Simulation summary

Task: estimate the DFT (r2SCAN) result for Ag at the Pt position (Ag_Pt) (site 2 of 3) in monoclinic BaPt2P3 (P21/c, no. 14) (site fraction 1/8).
Answer: a-axis lattice constant 8.482 angstrom, lattice parameter b 5.804 angstrom, c 11.68 angstrom, average of the 4 shortest interatomic distances from the doping site 2.507 angstrom and relative variation of the volume per atom 0.942 %

Q: What does MS1 give for a (110) surface slab of CaSnO3 (≈12-Å-thick layer, indices in the ordered crystal's lattice basis)?
A: The CBM depth below vacuum is 3.71 eV.

Task: estimate the r²SCAN+SOC result for Zr at the Ti position (Zr_Ti) in NiAs-type TiS (site fraction 1/18).
Answer: density of electronic states g(E) within roughly 0.4 eV on either side of the Fermi level 0.608 states/eV per atom

Q: What does rev-vdW-DF2 give for a (1 1 0)-oriented surface of cubic NiBi2 (Pa-3, no. 205) (9.2 Å slab)?
A: The vacuum work function is 4.22 eV.

Task: estimate the SCAN+rVV10 result for Pb at the Mn position (Pb_Mn) in monoclinic Na3Mn2SbO6 (C2/m, no. 12) (site fraction 1/6).
Answer: M_tot per cell 5 μ_B and max. atomic spin moment ms 4.511 μ_B

Task: estimate the DFT (PBEsol) result for the (001) surface of TaNb4Se2S2 (C2/m) (6.9 Å film).
Answer: vacuum work function 3.61 eV

Q: What does hybrid DFT (HSE06) give for the (11-20) surface of Nb2WCN2 (P-6m2) (8.8 Å film)?
A: The vacuum work function is 4.28 eV.

Task: estimate the hybrid DFT (HSE06) result for Ru at the Nb position (Ru_Nb) in A15 Nb3Si (site fraction 1/24).
Answer: substitution energy E_sub -1.15 eV

Q: What does DFT (r2SCAN) give for tetragonal NbRh5Si (P4/mmm, no. 123)?
A: The a-axis lattice constant is 3.919 angstrom and the c is 6.590 angstrom.

Q: What does EAM (force field) give for the (001) surface of FeCo2 (C2/m) (15.8 Å film)?
A: The γ_surf is 2.28 J m-2.

Q: What does DFT (PBEsol) give for a (11-20)-oriented surface of hexagonal NaGeP (P63mc, no. 186) (3.6 Å slab)?
A: The VBM depth below vacuum is 3.68 eV.

Q: What does DFT (PBEsol) give for a (0 1 0)-oriented surface of monoclinic K2Cd3SnP4 (Cm, no. 8) (6.4 Å slab)?
A: The γ_surf is 0.54 J m-2.

Task: estimate the hybrid DFT (HSE06) result for a (1 0 0)-oriented surface of tetragonal Ga5As2Sb3 (I-4m2, no. 119) (4.2 Å slab).
Answer: calculated minimum vertical band gap 1.336 eV

Task: estimate the DFT (r2SCAN) result for a (0001)-oriented surface of rhombohedral V4W (R-3m, no. 166) (13.0 Å slab).
Answer: γ_surf 3.11 J m-2

Task: estimate the DFT (r2SCAN) result for Pt substituting for Pd in Y3IrPd2Al3 (P31m) (1 in 6).
Answer: a-axis lattice constant 7.032 angstrom, c 4.133 angstrom, average of the 9 shortest interatomic distances from the doping site 2.887 angstrom and relative variation of the volume per atom -0.126 %

Task: estimate the BEEF-vdW result for B at the Al position (B_Al) in B1 AlN (site fraction 1/16) (remark: doubtful: it includes the strain energy of another functional's geometry).
Answer: substitution energy E_sub 3.18 eV

Task: estimate the hybrid DFT (HSE06) result for a neutral Fe-on-B antisite (site 1 of 3) in HfFeB4 (Cmmm) (24-atom cell).
Answer: density of electronic states g(E) within roughly 0.4 eV on either side of the Fermi level 0.201 states/eV per atom

Task: estimate the hybrid DFT (HSE06) result for tetragonal FeCoPt (I4mm, no. 107) (remark: doubtful: it includes the strain energy of another functional's geometry).
Answer: E_form -0.32 eV/atom

Q: What does SevenNet-0 (machine-learned potential) give for a (1 0 1)-oriented surface of tetragonal Rh4CoAl5 (P4/mmm, no. 123) (11.6 Å slab)?
A: The γ_surf is 2.54 J m-2.

Task: estimate the DFT (PBEsol) result for Al at the Ge position (Al_Ge) (site 2 of 7) in orthorhombic SnGe6 (Imm2, no. 44) (site fraction 1/24) (remark: doubtful: it relaxed to a cell whose proportions differ from the given one's by over 8%).
Answer: substitution energy E_sub 0.21 eV

Task: estimate the hybrid DFT (HSE06) result for a (0 0 1)-oriented surface of wolframite-type FeMoO4 (P2/c, no. 13) (9.8 Å slab).
Answer: max. atomic spin moment ms 3.553 μ_B

Task: estimate the HSEsol result for rhombohedral NiRhF6 (R-3, no. 148).
Answer: calculated E_gap (HOMO-LUMO) 1.839 eV and max. atomic spin moment ms 1.794 μ_B

Q: What does DFT (r2SCAN) give for Ba at the Ca position (Ba_Ca) in monoclinic CaV2O5 (P21/m, no. 11) (site fraction 1/4)?
A: The M_tot per cell is 0.000 μ_B and the max. atomic spin moment ms is 0.771 μ_B.

Task: estimate the DFT (PBEsol) result for In at the Zn position (In_Zn) in tetragonal Mg2HgZnTe4 (P-4m2, no. 115) (site fraction 1/4) (remark: doubtful).
Answer: substitution energy E_sub 0.59 eV

Q: What does HISS+SOC give for the (100) surface of BaMgS2 (Pnma) (10.7 Å film)?
A: The calculated minimum vertical band gap is 2.815 eV.

Task: estimate the hybrid DFT (HSE06) result for monoclinic Nb3WMo2 (Cm, no. 8).
Answer: calculated electronic band gap 0.00 eV

Task: estimate the B1WC result for cubic CsRbCdNiF6 (F-43m, no. 216) (remark: not the ground state).
Answer: magnetization M 0.20 μ_B/atom

Task: estimate the BEEF-vdW result for a (1 1 0)-oriented surface of tetragonal TiNbCN (I41md, no. 109) (9.2 Å slab) (remark: doubtful: it includes the strain energy of another functional's geometry).
Answer: γ_surf 2.85 J m-2

Task: estimate the PET-OMat-S (machine-learned potential) result for orthorhombic RuCo2NiPtAl5 (Amm2, no. 38).
Answer: polycrystalline transverse sound velocity 3.130 km/s and Debye temperature derived from elastic moduli 445.5 K

Task: estimate the r²SCAN+D3(BJ) result for a two-dimensional (2D) nanosheet of orthorhombic Pd2S3 (Pmmn, no. 59) (layer number N = 1).
Answer: CBM depth below vacuum 4.60 eV

Task: estimate the DFT (r2SCAN) result for a (0 0 1)-oriented surface of monoclinic CsTiTe2 (C2/c, no. 15) (8.8 Å slab).
Answer: max. atomic spin moment ms 0.987 μ_B

Q: What does HSE06+D3 give for a two-dimensional (2D) nanosheet of monoclinic InSb5Te9 (Cm, no. 8) (layer number N = 1)?
A: The calculated electronic band gap is 0.80 eV.